Calculated properties

* FeCo3B2 (110) (Fmm2, no. 42), 7.3 Å film: PET-OMat-S (machine-learned potential) surface energy σ 2.62 J m-2